When AuGe2O3(BO3) [P31m] is calculated with r2SCAN meta-GGA, the formation energy is -1.38 eV per atom. When AgCuFe2Se4 [I-4] is calculated with HSEsol, the formation energy is -0.39 eV per atom. When CaRuSb2Te6 [P2/m] is calculated with r2SCAN meta-GGA, the formation energy is -0.42 eV per atom. When Ag2Cu2O2(SeO3) [P-1] is calculated with r²SCAN+rVV10, the formation energy is -0.64 eV per atom. When Zn7Be5Si6O24 [P1] is calculated with HSE06 hybrid DFT, the formation energy is -2.46 eV per atom. When SrFe2O5 [Pmc21] is calculated with r²SCAN+U, the formation energy is -1.66 eV per atom. We ran r²SCAN+rVV10 on K7Mg3Os2Nb2O12F9 [P4/nmm] and found that its formation energy is -2.79 eV per atom. We ran r2SCAN meta-GGA on Co3WN5 [C2221] and found that its formation energy is 0.14 eV per atom. When BaMgSn2Se6 [P-31m] is calculated with r2SCAN meta-GGA, the formation energy is -1.01 eV per atom. We ran r²SCAN+rVV10 on Fe2ZrS7 [Pmn21] and found that its formation energy is -0.87 eV per atom. When SrBi5O9 [P1] is calculated with r²SCAN+rVV10, the formation energy is -1.49 eV per atom. When La2CuMnPO2Te [P4/nmm] is calculated with r2SCAN meta-GGA, the formation energy is -2.15 eV per atom. We ran r²SCAN+rVV10 on Zn10Fe3P11S36 [P1] and found that its formation energy is -0.50 eV per atom. When Sn2SiO6 [P42/mnm] is calculated with r²SCAN+rVV10, the formation energy is -2.22 eV per atom. When FeO(OH) (ferric oxyhydroxide) [Cm] is calculated with r²SCAN+U+rVV10, the formation energy is -1.37 eV per atom. When FeO(OH) (α, goethite, Pnma) is measured, the formation enthalpy is -133.6 kcal/mol. When ScGaSb2 [P3m1] is calculated with r²SCAN+rVV10, the formation energy is -0.65 eV per atom. When Ag2SnTe3 [Immm] is calculated with r²SCAN+rVV10, the formation energy is -0.13 eV per atom. When CuMnSiO4 [F222] is calculated with r²SCAN+U, the formation energy is -2.10 eV per atom. We ran r2SCAN meta-GGA on AlGe3N5 [Cmc21] and found that its formation energy is -0.39 eV per atom. When Ta10Pt18B9 [P-3m1] (without spin polarization) is calculated with r2SCAN meta-GGA, the formation energy is -0.60 eV per atom. When MgGaAt5 [P21/m] is calculated with r²SCAN+rVV10, the formation energy is -0.60 eV per atom. When NbSn2Bi [Pbcm] is calculated with r²SCAN+rVV10, the formation energy is -0.04 eV per atom. When Zn2AuInO4 [R-3m] is calculated with r2SCAN meta-GGA, the formation energy is -1.41 eV per atom. We ran r2SCAN meta-GGA on MoGe3P5 [P63/mmc] and found that its formation energy is -0.16 eV per atom.